DFT results

With harmonic transition-state theory on r²SCAN+rVV10//rev-vdW-DF2, we obtain for the reaction CH3CH2I* → CH2CH2I* + H* on Rh(111) precovered with 3.0 CH2CHCH2 per nm² (1.01 nm² cell) (remark: the same calculation in rev-vdW-DF2 missed its lab check on clean surfaces' barriers; the slab's lower magnetic state isn't used) a log₁₀ of the forward rate constant k<sub>f</sub> (s⁻¹) at 200 °C of 3.0, a log₁₀ of the forward rate constant k<sub>f</sub> (s⁻¹) at 300 °C of 4.5 and a log₁₀ of the forward rate constant k<sub>f</sub> (s⁻¹) at 400 °C of 5.5.

Calculations on the bond-breaking step Ir(CH<sub>2</sub>CHCH<sub>2</sub>)<sub>3</sub>* → Ir(CH<sub>2</sub>CHCH<sub>2</sub>)<sub>2</sub>(CH<sub>2</sub>CCH<sub>2</sub>)* + hydrogen adatom on iridium (111) with a preadsorbed CO density of 5.6 nm⁻² (cell cross-section 1.61 nm^2) with harmonic transition-state theory on optB88-vdW//rev-vdW-DF2 (remark: the same calculation in rev-vdW-DF2 missed its lab check on clean surfaces' barriers; the barrier may be too low, as DFT didn't follow the whole path; may be too fast, as any rise to the separated fragments isn't counted) yield a log₁₀ of the forward rate constant k<sub>f</sub> (s⁻¹) at 200 °C of 7.5, a log₁₀ of the forward rate constant k<sub>f</sub> (s⁻¹) at 300 °C of 8.5 and a log₁₀ of the forward rate constant k<sub>f</sub> (s⁻¹) at 400 °C of 9.2.

Calculations on the reaction Si3H8* → SiH3SiH2SiH2* + H* on Si-terminated CoSi2(111) precovered with 1.8 PF3 per nm² (1.12 nm² cell) with harmonic transition-state theory on r²SCAN+rVV10//rev-vdW-DF2 (remark: the same calculation in rev-vdW-DF2 missed its lab check on clean surfaces' barriers) yield a log₁₀ of the forward rate constant k<sub>f</sub> (s⁻¹) at 200 °C of 8.3, a log₁₀ of the forward rate constant k<sub>f</sub> (s⁻¹) at 300 °C of 8.9, a log₁₀ of the forward rate constant k<sub>f</sub> (s⁻¹) at 400 °C of 9.4, a log10 of the reverse rate constant in s⁻¹ at 300 °C, per site at unit coverages of -1.0 and a base-10 logarithm of the reaction probability per incident gas molecule at 300 °C, if not blocked by the layer of -2.8.

Calculations on the reaction Ni(acac)2* → Ni(CH3C(O)CC(CH3)O)(acac)* + H* on Al/Ni-terminated NiAl(110) precovered with 1.8 CH3CH(CH2)CH3 per nm² (1.64 nm² cell, acac: acetylacetonate) with harmonic transition-state theory on RPBE//rev-vdW-DF2 (remark: may be too fast, as any rise to the separated fragments isn't counted; the reactant is unbound in this method, so this means little) yield a log₁₀ of the forward rate constant k<sub>f</sub> (s⁻¹) at 200 °C of -10.9, a log₁₀ of the forward rate constant k<sub>f</sub> (s⁻¹) at 300 °C of -7.1 and a log₁₀ of the forward rate constant k<sub>f</sub> (s⁻¹) at 400 °C of -4.3.

Calculations on the reaction Al(CH<sub>3</sub>)<sub>2</sub>ClI* + ZrI<sub>3</sub>* → Zr(CH<sub>3</sub>)I<sub>3</sub>* + Al(CH<sub>3</sub>)ClI* on Al-terminated D023-ZrAl<sub>3</sub>(110) with harmonic transition-state theory on optB88-vdW//rev-vdW-DF2 (remark: the same calculation in rev-vdW-DF2 missed its lab check on barriers; the barrier may be too low, as DFT didn't follow the whole path) yield a log10 of the forward rate constant in site⁻¹ s⁻¹ at 200 °C and unit coverages of 2.1, a log10 of the forward rate constant in site⁻¹ s⁻¹ at 300 °C and unit coverages of 3.8, a log10 of the forward rate constant in site⁻¹ s⁻¹ at 400 °C and unit coverages of 5.0 and a log10 of the reverse rate constant in s⁻¹ at 300 °C, per site at unit coverages of -0.3.

With harmonic transition-state theory on RPBE//rev-vdW-DF2, we obtain for AlH(N(CH<sub>3</sub>)<sub>2</sub>)* → Al(N(CH<sub>3</sub>)<sub>2</sub>)* + H* on the Al/Ru-terminated RuAl(110) surface a log₁₀ of the forward rate constant k<sub>f</sub> (s⁻¹) at 200 °C of 11.8, a log₁₀ of the forward rate constant k<sub>f</sub> (s⁻¹) at 300 °C of 12.1 and a log₁₀ of the forward rate constant k<sub>f</sub> (s⁻¹) at 400 °C of 12.3.

Calculations on the surface step Cu(acac)2* → Cu(acac)* + acac* on a θ-CuAl<sub>2</sub>(001) slab with Al termination carrying 2.7 preadsorbed C<sub>2</sub>H<sub>5</sub> per nm² (1.83 nm² cell, acac: acetylacetonate) with harmonic transition-state theory on rev-vdW-DF2 (remark: this method missed its lab check on clean surfaces' barriers; the surface itself rearranges; it may split as it lands; the saddle has no imaginary mode on a rigid slab; an earlier saddle may be higher; may be too fast, as any rise to the separated fragments isn't counted) yield a log₁₀ of the forward rate constant k<sub>f</sub> (s⁻¹) at 200 °C of 6.9, a log₁₀ of the forward rate constant k<sub>f</sub> (s⁻¹) at 300 °C of 7.9 and a log₁₀ of the forward rate constant k<sub>f</sub> (s⁻¹) at 400 °C of 8.6.

Calculations on the reaction Ti(CH3CH(CH3)O)4* → Ti(CH3CH(CH3)O)3* + CH3CH(CH3)O* on Si-terminated C54-TiSi2(111) precovered with 8.8 Si per nm² (cell cross-section 1.82 nm^2) with harmonic transition-state theory on rev-vdW-DF2 (remark: this method missed its lab check on clean surfaces' barriers; the search may have missed a lower arrangement of the layer; the path may rise further; only an estimate, as no saddle converged; may be too fast, as any rise to the separated fragments isn't counted) yield a log₁₀ of the forward rate constant k<sub>f</sub> (s⁻¹) at 200 °C of 8.3, a log₁₀ of the forward rate constant k<sub>f</sub> (s⁻¹) at 300 °C of 9.0, a log₁₀ of the forward rate constant k<sub>f</sub> (s⁻¹) at 400 °C of 9.5 and a log10 of the reaction probability per gas-surface collision at 300 °C of 0.0.